First-principles data

Cu₃O₄Sr (Pm3̄n, cubic), antimony substituting for copper, on 1 of 12 sublattice sites | r2SCAN+SOC | DOS within ~0.4 eV of E_F 0.406 states/eV per atom
AuBi (P6₃/mmc, hexagonal) | PET-OMat-S (machine-learned potential) | formation energy per atom -0.04 eV atom⁻¹